Computed values

Compound & Symmetry & Case & Functional & Result \\
\hline
MgZn2-type ZrRe$_2$ & - & - & PBE & density of states within about 0.4 eV of the Fermi energy 0.944 states/eV per atom \\
MoReS4 & C2/m & - & PBE+D3(BJ) & density of states within about 0.4 eV of the Fermi energy 0.413 states/eV per atom \\
6R-CaSi$_2$ & R$\bar{3}$m, No. 166 & silicon-site arsenic (site 1 of 2), 1 of 16 replaced & WC & density of states within about 0.4 eV of the Fermi energy 0.250 states/eV per atom \\
VTa$_2$NbC$_4$ & Pmm2, No. 25 & neutral vanadium monovacancy, 32-atom host supercell & r2SCAN & density of states within about 0.4 eV of the Fermi energy 0.348 states/eV per atom \\
body-centered cubic Ta & - & substitutional molybdenum, 12.5% Mo-doped & r2SCAN & density of states within about 0.4 eV of the Fermi energy 1.149 states/eV per atom \\
HfRu$_2$IrO$_8$ & Pmmm, No. 47 & neutral oxygen monovacancy (next to 1 Hf and 2 Ru), 24-atom host supercell & PBEsol & density of states within about 0.4 eV of the Fermi energy 0.590 states/eV per atom \\
ordered Ge$_{0.875}$Si$_{0.125}$ & R3, No. 146 & - & PBEsol & density of states within about 0.4 eV of the Fermi energy 0.192 states/eV per atom \\
cubic perovskite CaNiH$_3$ & - & - & revPBE & density of states within about 0.4 eV of the Fermi energy 0.177 states/eV per atom \\
TiTaAlC & P$\bar{3}$m1, No. 164 & neutral tantalum monovacancy, 32-atom host supercell & LDA & density of states within about 0.4 eV of the Fermi energy 0.386 states/eV per atom \\
Hf$_2$VC$_3$ & P2/m, No. 10 & hafnium-site scandium (site 2 of 3), 12.5% Sc-doped & r2SCAN & density of states within about 0.4 eV of the Fermi energy 0.296 states/eV per atom \\
rock-salt ZrN & Fm$\bar{3}$m, No. 225 & - & PBEsol & density of states within about 0.4 eV of the Fermi energy 0.323 states/eV per atom \\
CSi$_7$ & R3, No. 146 & silicon-site aluminum (site 2 of 3), 1 of 28 replaced & PBEsol & density of states within about 0.4 eV of the Fermi energy 0.165 states/eV per atom \\
TiFe$_3$N & Pm$\bar{3}$m, No. 221 & - & RPBE & density of states within about 0.4 eV of the Fermi energy 0.811 states/eV per atom; spin polarization near the Fermi level 17.81 %; maximum atom-resolved spin moment 0.590 μ_B \\
ordered WGe$_{0.5}$Si$_{1.5}$ & P2/m, No. 10 & germanium-site zinc, 1 of 4 replaced & r2SCAN & density of states within about 0.4 eV of the Fermi energy 0.240 states/eV per atom \\
TaNbMo4P6 & Cm & - & r2SCAN+rVV10 & density of states within about 0.4 eV of the Fermi energy 0.426 states/eV per atom \\
TaV2N3 & P-6m2 & O substituting for N (next to 6 V), 16.7% O & WC & density of states within about 0.4 eV of the Fermi energy 0.290 states/eV per atom \\